YMg2Au4Ga (#166); DFT (r2SCAN); total DOS at the Fermi energy calculated with SOC 0.34 per eV per atom
MgRu4Sn3 (#139); DFT (r2SCAN); total DOS at the Fermi energy calculated with SOC 0.30 per eV per atom